compound & case & method & remark & adsorption energy of the intact molecule, negative when bound [eV] \\
\hline
amorphous Si3N4 with 4.3 NH2 and 4.3 NH per nm² & tricarbonyl(trimethylenemethane)ruthenium adsorbed, 1.16 nm² cell & r2SCAN+rVV10 & not checked against measurements; one patch of a glass that a learned potential made; the slab has a lower form & -0.68 \\
amorphous SiO2 with 4.1 OH per nm² & Mo(CO)6 adsorbed on a full inhibitor layer of 1,3-dimethylimidazol-2-ylidene (bound by IMe + H* → C5H9N2*; 0.7 per nm²), 1.45 nm² cell & ωB97M-V//r2SCAN+rVV10 & not checked against measurements; one patch of a glass that a learned potential made; the slab has a lower form & -0.64 \\
TiN(111) with a full monolayer of O at the next-layer N lattice sites and 1/3 ML H bonded to O & MoCl5 adsorbed on a full inhibitor layer of trimethoxy(propyl)silane (bound by Si(nPr)(OMe)3 + H* → SiC5H13O2* + CH4O; 1.8 per nm²), simulation cell cross-section 1.62 nm² & rev-vdW-DF2//r2SCAN+rVV10 & not checked against measurements; the adsorbed precursor is ionized, so this holds only at about one per cell & -1.50 \\
amorphous HfO2 with 6.7 OH per nm² & tetrakis(ethylmethylamido)hafnium adsorbed on a full inhibitor layer of trimethoxy(propyl)silane (bound by Si(nPr)(OMe)3 + H* → SiC5H13O2* + CH4O; 2.5 per nm²), 1.19 nm² cell & HSE06-D3(BJ)//r2SCAN+rVV10 & not checked against measurements; one patch of a glass that a learned potential made & -0.80 \\